Calculated properties

formula & space group & functional & result \\
\hline
ordered SnSe0.5S1.5 & C2 & r2SCAN meta-GGA & ε(0) 8.8 \\
CoVO3 & Cmcm & HSE06 hybrid DFT & largest on-site spin moment 2.639 μ_B \\